First-principles data

Crystal	Case	Method	Remark	Decadic logarithm of the maximum total rate coefficient for single-step unimolecular decomposition in s⁻¹ at 100 °C	Decadic logarithm of the maximum total rate coefficient for single-step unimolecular decomposition in s⁻¹ at 200 °C	Decadic logarithm of the maximum total rate coefficient for single-step unimolecular decomposition in s⁻¹ at 300 °C	Decadic logarithm of the maximum total rate coefficient for single-step unimolecular decomposition in s⁻¹ at 400 °C	Temperature at which the upper bound on the total single-step unimolecular decomposition rate constant reaches 0.01 s⁻¹ [°C]
gaseous NH2CH2CH2NH2	at 10 Pa with 100 Pa N₂ as the bath gas	unimolecular rate theory on ωB97M(2)//PBE0-D3(BJ)	the same calculation in ωB97M-V missed its lab check on main-group rates	-25.3	-15.9	-9.7	-5.5	520
gaseous CpH	at 10 Pa with 100 Pa N₂ as the bath gas	unimolecular rate theory on CCSD(T)//PBE0-D3(BJ)	the same calculation in ωB97M-V missed its lab check on main-group rates; faster routes may be missing	-31.2	-21.0	-14.3	-9.6	665